| formula | symmetry | system | functional | remark | result | experiment |
|---|---|---|---|---|---|---|
| CaV₂O₆ | C2/m | substitutional Cr impurity at the vanadium site, 8.33% Cr | DFT-PBEsol | - | theoretical largest energy gap near the Fermi level 1.761 eV; theoretical energy gap between occupied and unoccupied states 0.676 eV | - |
| ScZnCrO₄ | Imma | substitutional F impurity at the O site (next to 2 Cr, 1 Sc and 1 Zn), 1 in 16 | DFT-HSE06 | - | theoretical largest energy gap near the Fermi level 1.318 eV; theoretical energy gap between occupied and unoccupied states 0.625 eV; total spin magnetic moment of the cell 1 μ_B; maximum spin magnetic moment on a single atom 3.135 μ_B | - |
| Mg₃CdZn₄O₈ | P3m1 | neutral O-site vacancy (site 6 of 8), 48-atom cell | DFT (LDA) | - | theoretical largest energy gap near the Fermi level 0.976 eV; theoretical energy gap between occupied and unoccupied states 0.976 eV | - |
| Na₂In₂GeSe₆ | Cc | - | DFT-HSE06 | - | theoretical largest energy gap near the Fermi level 2.492 eV; theoretical energy gap between occupied and unoccupied states 2.492 eV | band gap = 2.47 eV (monoclinic) |
| NaLa₂TaO₆ | R3 | neutral La-site vacancy (site 2 of 2), 30-atom cell | MN15-L | - | theoretical largest energy gap near the Fermi level 3.115 eV; theoretical energy gap between occupied and unoccupied states 0.000 eV | - |
| WMo3S6Te2 | P3m1 | - | DSH | - | theoretical largest energy gap near the Fermi level 0.805 eV; theoretical energy gap between occupied and unoccupied states 0.805 eV | - |
| rhombohedral Al₄C₃ | R3̄m | substitutional As impurity at the C site (5-fold site), 1 in 27 | DFT-PBEsol | - | theoretical largest energy gap near the Fermi level 1.137 eV; theoretical energy gap between occupied and unoccupied states 0.000 eV | undoped Al4C3 (R-3m): band gap = 3.0 eV (approximate value) |
| tetragonal zircon BiVO4 | I41/amd | Co substituting for V, 1 in 6 | DD-RSH-CAM | doubtful | theoretical largest energy gap near the Fermi level 2.499 eV; theoretical energy gap between occupied and unoccupied states 0.000 eV | - |